Simulation summary

Within r²SCAN on r²SCAN+rVV10 geometries, a surface Ru atom (bonded to 2 H, O and 9 Ru; 1.1 Å below the adsorbate-free surface's top heavy atom) beside reacted SiH4 (split into SiH2 (on Ru) and 2 × H (on Ru)) on Ru(0001) surface with a 1/4 ML p(2×2) oxygen adlayer in hcp hollow sites (at a coverage of 0.99/nm²) (remark: other products may be lower) is found to have a Bader charge of Ru (ground state) of 0.33 e and a Bader charge of Ru (with the core hole, counting its charge) of 0.01 e.